Calculated properties

indium gallium oxide (amorphous, 2 In per 1 Ga), O atom (bonded to 3 In and 1 Ga; 3.83 Å from the defect) at an O vacancy holding one H (charge -1; as H on metal; the missing O was bonded to 2 In and 1 Ga; nearest metals Ga at 1.8 Å, In at 2.0 Å, In at 2.4 Å, In at 3.4 Å and In at 3.5 Å) | HSE06 on r²SCAN geometries (remark: such values missed their lab check; a learned potential made the glass; it may ionize in a larger cell; metals trap two of the electrons, and in HSE06 such forms are almost never as stable as charge +1; includes a lasting rearrangement of the glass) | C_Q(¹⁷O): -3.67 MHz
amorphous InGaZnO_x (In/Ga/Zn molar ratio 3/1/1), O atom (bonded to 1 In, 1 Ga and 1 Zn; 2.92 Å from the defect) at an O vacancy (charge 0; the missing O was bonded to 4 In; nearest metals In at 1.8 Å, In at 2.1 Å, In at 2.4 Å, In at 2.6 Å and In at 3.8 Å) | HSE06 on r²SCAN geometries (remark: such values missed their lab check; a learned potential made the glass) | C_Q(¹⁷O): 4.82 MHz
gallium zinc oxide (amorphous, 5 Ga per 1 Zn), O atom (bonded to 3 Ga; 1.84 Å from the defect) at an O vacancy with two H 2.7 and 4.2 Å away (charge +2; as one H on metal and a hydroxyl; the missing O was bonded to 3 Ga; the metals nearest to the vacant site are Ga at 2.0 Å, Ga at 2.1 Å, Ga at 2.4 Å, Ga at 2.8 Å and Ga at 3.4 Å) | HSE06 on r²SCAN geometries (remark: such values missed their lab check; a learned potential made the glass) | C_Q(¹⁷O): 4.92 MHz
amorphous InGaZnO_x (In/Ga/Zn molar ratio 2/3/1), O atom (bonded to 3 Ga; 2.92 Å from the defect) at an O vacancy (charge 0; the missing O was bonded to 2 In and 1 Ga; nearest metals Ga at 1.5 Å, In at 2.4 Å, In at 2.5 Å, Zn at 2.9 Å and Ga at 2.9 Å) | LAK on r²SCAN geometries (remark: such values missed their lab check; a learned potential made the glass) | C_Q(¹⁷O): 4.92 MHz
amorphous InGaZnO_x (In/Ga/Zn molar ratio 2/1/3), O atom (bonded to 1 In and 2 Zn; 3.66 Å from the defect) at interstitial H (charge +1; as a hydroxyl; nearest metals Zn at 2.3 Å, Zn at 2.5 Å, Zn at 2.5 Å, Zn at 2.6 Å and Ga at 2.8 Å) | r²SCAN (remark: such values missed their lab check; a learned potential made the glass) | C_Q(¹⁷O): 5.40 MHz | EFG tensor asymmetry: 0.48
amorphous In-Ga-Zn oxide (In:Ga:Zn = 1:3:6), O atom (bonded to 1 In and 3 Zn; 3.58 Å from the defect) at an O vacancy holding one H (charge +1; as H on metal; the missing O was bonded to 1 Ga and 3 Zn; nearest metals Ga at 1.7 Å, Zn at 2.0 Å, Zn at 2.1 Å, Zn at 2.6 Å and Zn at 3.4 Å) | r²SCAN (remark: such values missed their lab check; a learned potential made the glass) | C_Q(¹⁷O): -2.73 MHz | EFG tensor asymmetry: 0.30
amorphous InGaZnO_x (In/Ga/Zn molar ratio 4/1/1), O atom (bonded to 3 In and 1 Zn at 1.99 to 2.17 Å), quenched structure 5, no defects | r²SCAN (remark: such values missed their lab check; a learned potential made the glass) | C_Q(¹⁷O): -1.38 MHz | EFG tensor asymmetry: 0.57
amorphous InGaZnO_x (In/Ga/Zn molar ratio 1/2/1), O atom (bonded to 1 Ga and 2 Zn; to 1 In, 1 Ga and 2 Zn without the defect; 2.48 Å from the defect) at an O vacancy (charge +2; the missing O was bonded to 2 In, 1 Ga and 1 Zn; nearest metals Ga at 2.1 Å, In at 2.3 Å, Zn at 2.6 Å, In at 3.1 Å and Zn at 3.3 Å) | HSE06 on r²SCAN geometries (remark: such values missed their lab check; a learned potential made the glass) | C_Q(¹⁷O): 3.79 MHz